Computed values

According to r2SCAN with a full core hole, an O atom (neighbours Ga at 1.86 Å (which has 4 O), In at 2.05 Å (5 O), Ga at 2.23 Å (5 O)) in amorphous multicomponent oxide with In, Ga and Zn cations in a mole ratio of 2:3:1 (pristine, quenched model 6, 1 eV broadening, energies calibrated against the measured ZnO peak) (remark: such values missed their lab check; a learned potential made the glass) has a X-ray absorption onset E_onset at the O K edge (0.25 Mb criterion) of 531.72 eV, an E_centroid (O K-edge XAS, 528–548 eV) of 538.20 eV, an O K-edge XAS peak position (1st of 3 peaks) of 533.9 eV, an energy of the 2nd of 3 peaks in the O K-edge XANES of 536.3 eV and a hν at O K-edge XAS peak 3 of 3 of 545.1 eV.
At the LAK with a full core hole on r2SCAN geometries level, an O atom (neighbours Zn at 1.87 Å (which has 3 O), Zn at 2.06 Å (4 O), In at 2.23 Å (5 O), In at 2.30 Å (5 O); 3.11 Å from the defect) at an O vacancy (charge +2; the missing O was bonded to 2 In and 2 Zn; nearest metals Zn at 2.3 Å, In at 2.3 Å, In at 2.4 Å, Zn at 2.9 Å and Zn at 3.2 Å) in amorphous In-Ga-Zn oxide (In:Ga:Zn = 1:1:2) (1 eV broadening, energy scale calibrated to ZnO's measured peak) (remark: such values missed their lab check; a learned potential made the glass; includes a lasting rearrangement of the glass) shows a X-ray absorption onset E_onset at the O K edge (0.25 Mb criterion) of 531.68 eV, an E_centroid (O K-edge XAS, 528–548 eV) of 538.06 eV, an O K-edge XAS peak position (1st of 4 peaks) of 533.5 eV, an energy of the 2nd of 4 peaks in the O K-edge XANES of 536.2 eV, a hν at O K-edge XAS peak 3 of 4 of 539.0 eV and a position of the 4th of 4 absorption peaks at the O K edge of 543.7 eV.
At the LAK with a full core hole on r2SCAN geometries level, the O atom (of those within 4 Å) whose 1s level changes most at an O vacancy (charge +2) in amorphous In-Ga-Zn oxide (In:Ga:Zn = 5:1:6) (remark: such values missed their lab check; a learned potential made the glass; some sites aren't minima in HSE06; some sites include a lasting rearrangement of the glass) shows a site-averaged O K-edge XANES onset energy (28 sites, 0.25 Mb cross-section criterion, 1 eV broadening, energy scale aligned with the measured ZnO peak) of 531.35 eV, an onset energy E_onset of the O K absorption edge at 0.25 Mb (smallest of 28 site values, 1 eV broadening, calibrated against the measured ZnO peak) of 530.26 eV, a maximum O K-edge absorption onset over 28 sites (cross-section threshold 0.25 Mb, 1 eV broadening, calibrated to the measured ZnO peak) of 532.18 eV, a site-to-site variation in the oxygen K-edge onset (1σ, 28 sites) of 0.50 eV, an O K-edge XANES onset at 0.25 Mb (mean of the 3 sites with 2 In and 1 Zn nearest neighbours, broadened by 1 eV, energy scale aligned to the measured ZnO peak) of 530.93 eV and a ⟨E_onset⟩ of the O K edge (mean of 3 sites coordinated to 4 In, σ_abs = 0.25 Mb, broadening 1 eV, aligned to exp. ZnO peak) of 530.88 eV.
At the LAK with a full core hole on r2SCAN geometries level, an O atom (neighbours Zn at 1.91 Å (which has 4 O), In at 2.09 Å (6 O), In at 2.10 Å (6 O)) in a-In-Zn-O (cation ratio In:Zn = 1:2) (pristine, quenched model 5, 1 eV broadening, energies calibrated against the measured ZnO peak) (remark: such values missed their lab check; a learned potential made the glass) shows a X-ray absorption onset E_onset at the O K edge (0.25 Mb criterion) of 531.43 eV, an E_centroid (O K-edge XAS, 528–548 eV) of 538.14 eV, an O K-edge XAS peak position (1st of 2 peaks) of 533.1 eV and an energy of the 2nd of 2 peaks in the O K-edge XANES of 536.2 eV.
At the LAK with a full core hole on r2SCAN geometries level, an O atom (neighbours Zn at 1.80 Å (which has 3 O), Ga at 1.91 Å (4 O), Zn at 2.08 Å (4 O); 2.21 Å from the defect) at an O vacancy (charge +2; the missing O was bonded to 1 Ga and 3 Zn; nearest metals Ga at 2.0 Å, Zn at 2.1 Å, Zn at 2.6 Å, Zn at 2.7 Å and Ga at 3.2 Å) in a-Ga-Zn-O (cation ratio Ga:Zn = 1:5) (broadening of 1 eV, energy axis shifted so the ZnO peak matches experiment) (remark: such values missed their lab check; a learned potential made the glass) shows a X-ray absorption onset E_onset at the O K edge (0.25 Mb criterion) of 531.26 eV, an E_centroid (O K-edge XAS, 528–548 eV) of 538.76 eV, an O K-edge XAS peak position (1st of 4 peaks) of 532.7 eV, an energy of the 2nd of 4 peaks in the O K-edge XANES of 535.4 eV, a hν at O K-edge XAS peak 3 of 4 of 543.5 eV and a position of the 4th of 4 absorption peaks at the O K edge of 546.9 eV.
According to LAK with a full core hole on r2SCAN geometries, the O atom (of those within 4 Å) whose 1s level changes most at an O vacancy (charge +2) in a-InGaZnO4 (low density, 5.53 g/cc) (remark: such values missed their lab check; a learned potential made the glass; some sites include a lasting rearrangement of the glass) has an arithmetic mean of the oxygen K-edge onsets of the 3 sites with bonds to 2 indium, 1 gallium and 1 zinc atoms (defined at 0.25 Mb, 1 eV spectral broadening, energy axis calibrated with the measured ZnO peak) of 531.33 eV, an arithmetic mean of the oxygen K-edge onsets of the 4 sites with bonds to 1 indium, 1 gallium and 1 zinc atoms (defined at 0.25 Mb, 1 eV spectral broadening, energy axis calibrated with the measured ZnO peak) of 531.61 eV, an arithmetic mean of the oxygen K-edge onsets of the 4 sites with bonds to 1 indium, 1 gallium and 2 zinc atoms (defined at 0.25 Mb, 1 eV spectral broadening, energy axis calibrated with the measured ZnO peak) of 531.86 eV, a mean O K-edge centroid energy for 33 sites (528–548 eV window, 1 eV broadening, calibrated against the experimental ZnO peak) of 538.32 eV, an O K-edge XANES centroid energy (min. of 33 sites, range 528–548 eV, broadening 1 eV, calibrated to the expt. ZnO peak) of 537.78 eV and a centre of gravity of the oxygen K-edge X-ray absorption from 528 to 548 eV, with 1 eV broadening and the energy scale set by the measured ZnO peak, largest of 33 site values of 539.09 eV.
At the LAK with a full core hole on r2SCAN geometries level, an O atom (neighbours Ga at 1.81 Å (which has 4 O), Zn at 1.98 Å (4 O), In at 2.06 Å (5 O)) in amorphous multicomponent oxide with In, Ga and Zn cations in a mole ratio of 1:2:1 (pristine, quenched model 5, 1 eV broadening, energies calibrated against the measured ZnO peak) (remark: such values missed their lab check; a learned potential made the glass) shows a X-ray absorption onset E_onset at the O K edge (0.25 Mb criterion) of 531.48 eV, an E_centroid (O K-edge XAS, 528–548 eV) of 538.52 eV, an O K-edge XAS peak position (1st of 3 peaks) of 535.0 eV, an energy of the 2nd of 3 peaks in the O K-edge XANES of 537.4 eV and a hν at O K-edge XAS peak 3 of 3 of 545.7 eV.
At the LAK with a full core hole on r2SCAN geometries level, an O atom (neighbours Ga at 1.85 Å (which has 5 O), Ga at 1.90 Å (3 O), Zn at 1.97 Å (5 O); 3.24 Å from the defect) at an O vacancy (charge 0; the missing O was bonded to 3 Ga; nearest metals Ga at 1.5 Å, Ga at 1.7 Å, Ga at 2.9 Å, Ga at 3.0 Å and Zn at 3.5 Å) in a-Ga-Zn-O (cation ratio Ga:Zn = 5:1) (broadening of 1 eV, energy axis shifted so the ZnO peak matches experiment) (remark: such values missed their lab check; a learned potential made the glass) shows a X-ray absorption onset E_onset at the O K edge (0.25 Mb criterion) of 532.28 eV, an E_centroid (O K-edge XAS, 528–548 eV) of 538.82 eV, an O K-edge XAS peak position (1st of 3 peaks) of 534.5 eV, an energy of the 2nd of 3 peaks in the O K-edge XANES of 538.7 eV and a hν at O K-edge XAS peak 3 of 3 of 546.8 eV.
According to LAK with a full core hole on r2SCAN geometries, an O atom (neighbours Zn at 2.01 Å (which has 4 O), Zn at 2.05 Å (4 O), Zn at 2.06 Å (4 O), In at 2.18 Å (5 O)) in amorphous In-Zn oxide (In:Zn = 1:3) (defect-free, quenched sample 5, 1 eV broadening, energy scale calibrated to ZnO's measured peak) (remark: such values missed their lab check; a learned potential made the glass) has a X-ray absorption onset E_onset at the O K edge (0.25 Mb criterion) of 531.50 eV, an E_centroid (O K-edge XAS, 528–548 eV) of 538.42 eV, an O K-edge XAS peak position (1st of 3 peaks) of 533.5 eV, an energy of the 2nd of 3 peaks in the O K-edge XANES of 538.9 eV and a hν at O K-edge XAS peak 3 of 3 of 544.1 eV.
According to r2SCAN with a full core hole, an O atom (neighbours Ga at 1.81 Å (which has 4 O), Ga at 1.96 Å (5 O), Ga at 1.98 Å (5 O)) in amorphous In-Ga oxide (In:Ga = 1:5) (defect-free, quenched sample 2, 1 eV broadening, energy scale calibrated to ZnO's measured peak) (remark: such values missed their lab check; a learned potential made the glass) has a X-ray absorption onset E_onset at the O K edge (0.25 Mb criterion) of 531.92 eV, an E_centroid (O K-edge XAS, 528–548 eV) of 539.03 eV, an O K-edge XAS peak position (1st of 4 peaks) of 533.7 eV, an energy of the 2nd of 4 peaks in the O K-edge XANES of 538.5 eV, a hν at O K-edge XAS peak 3 of 4 of 540.5 eV and a position of the 4th of 4 absorption peaks at the O K edge of 543.5 eV.
According to LAK with a full core hole on r2SCAN geometries, an O atom (neighbours Ga at 1.89 Å (which has 5 O), Ga at 2.07 Å (5 O), In at 2.09 Å (5 O), In at 2.22 Å (6 O); 3.97 Å from the defect) at an O vacancy (charge +2; the missing O was bonded to 2 In and 1 Ga; nearest metals Ga at 2.1 Å, In at 2.4 Å, In at 2.7 Å, Ga at 3.0 Å and Ga at 3.4 Å) in a-In-Ga-O (cation ratio In:Ga = 1:2) (broadening of 1 eV, energy axis shifted so the ZnO peak matches experiment) (remark: such values missed their lab check; a learned potential made the glass) has a X-ray absorption onset E_onset at the O K edge (0.25 Mb criterion) of 531.93 eV, an E_centroid (O K-edge XAS, 528–548 eV) of 539.15 eV, an O K-edge XAS peak position (1st of 4 peaks) of 534.5 eV, an energy of the 2nd of 4 peaks in the O K-edge XANES of 539.8 eV, a hν at O K-edge XAS peak 3 of 4 of 541.7 eV and a position of the 4th of 4 absorption peaks at the O K edge of 546.7 eV.
According to LAK with a full core hole on r2SCAN geometries, an O atom (neighbours Zn at 1.91 Å (which has 4 O), In at 2.08 Å (6 O), In at 2.12 Å (5 O)) in a-In-Zn-O (cation ratio In:Zn = 2:1) (pristine, quenched model 1, 1 eV broadening, energies calibrated against the measured ZnO peak) (remark: such values missed their lab check; a learned potential made the glass) has a X-ray absorption onset E_onset at the O K edge (0.25 Mb criterion) of 531.44 eV, an E_centroid (O K-edge XAS, 528–548 eV) of 538.08 eV, an O K-edge XAS peak position (1st of 3 peaks) of 534.1 eV, an energy of the 2nd of 3 peaks in the O K-edge XANES of 538.5 eV and a hν at O K-edge XAS peak 3 of 3 of 543.7 eV.
According to LAK with a full core hole on r2SCAN geometries, a random O atom in a-In-Zn-O (cation ratio In:Zn = 5:1) (defect-free) (remark: such values missed their lab check; a learned potential made the glass) has an O K-edge XANES onset at 0.25 Mb (mean of the 16 sites with 3 In and 1 Zn nearest neighbours, broadened by 1 eV, energy scale aligned to the measured ZnO peak) of 531.58 eV, a ⟨E_onset⟩ of the O K edge (mean of 18 sites coordinated to 4 In, σ_abs = 0.25 Mb, broadening 1 eV, aligned to exp. ZnO peak) of 531.55 eV, a mean O K-edge centroid energy for 56 sites (528–548 eV window, 1 eV broadening, calibrated against the experimental ZnO peak) of 538.25 eV, an O K-edge XANES centroid energy (min. of 56 sites, range 528–548 eV, broadening 1 eV, calibrated to the expt. ZnO peak) of 537.76 eV, a centre of gravity of the oxygen K-edge X-ray absorption from 528 to 548 eV, with 1 eV broadening and the energy scale set by the measured ZnO peak, largest of 56 site values of 538.81 eV and an O K-edge centroid scatter (1σ, 56 sites) of 0.25 eV.
According to r2SCAN with a full core hole, an O atom (of a hydroxyl; neighbours Zn at 2.03 Å (which has 5 O), Zn at 2.20 Å (4 O), In at 2.28 Å (5 O); H at 0.968 Å; 0.97 Å from the defect) at interstitial H (charge +1; as a hydroxyl; nearest metals Zn at 2.5 Å, Zn at 2.6 Å, In at 2.8 Å, In at 2.8 Å and In at 3.2 Å) in amorphous In-Ga-Zn oxide (In:Ga:Zn = 2:1:2) (1 eV broadening, energy scale calibrated to ZnO's measured peak) (remark: such values missed their lab check; a learned potential made the glass; includes a lasting rearrangement of the glass) has a X-ray absorption onset E_onset at the O K edge (0.25 Mb criterion) of 533.14 eV, an E_centroid (O K-edge XAS, 528–548 eV) of 539.29 eV, an O K-edge XAS peak position (1st of 3 peaks) of 535.7 eV, an energy of the 2nd of 3 peaks in the O K-edge XANES of 538.3 eV and a hν at O K-edge XAS peak 3 of 3 of 545.0 eV.
At the LAK with a full core hole on r2SCAN geometries level, an O atom (neighbours Ga at 1.83 Å (which has 4 O), Zn at 2.03 Å (5 O), In at 2.14 Å (5 O)) in amorphous multicomponent oxide with In, Ga and Zn cations in a mole ratio of 1:3:2 (pristine, quenched model 6, 1 eV broadening, energies calibrated against the measured ZnO peak) (remark: such values missed their lab check; a learned potential made the glass) shows a X-ray absorption onset E_onset at the O K edge (0.25 Mb criterion) of 531.43 eV, an E_centroid (O K-edge XAS, 528–548 eV) of 538.22 eV, an O K-edge XAS peak position (1st of 3 peaks) of 533.4 eV, an energy of the 2nd of 3 peaks in the O K-edge XANES of 536.7 eV and a hν at O K-edge XAS peak 3 of 3 of 541.1 eV.
According to r2SCAN with a full core hole, an O atom (neighbours Zn at 1.96 Å (which has 4 O), Zn at 1.97 Å (4 O), Zn at 2.08 Å (4 O), Zn at 2.18 Å (3 O); 2.72 Å from the defect) at an O vacancy (charge 0; the missing O was bonded to 4 Zn; nearest metals Zn at 1.4 Å, Zn at 1.7 Å, Zn at 2.1 Å, Zn at 2.5 Å and Zn at 3.6 Å) in a-In-Zn-O (cation ratio In:Zn = 1:5) (broadening of 1 eV, energy axis shifted so the ZnO peak matches experiment) (remark: such values missed their lab check; a learned potential made the glass) has a X-ray absorption onset E_onset at the O K edge (0.25 Mb criterion) of 531.65 eV, an E_centroid (O K-edge XAS, 528–548 eV) of 538.30 eV, an O K-edge XAS peak position (1st of 2 peaks) of 533.9 eV and an energy of the 2nd of 2 peaks in the O K-edge XANES of 542.6 eV.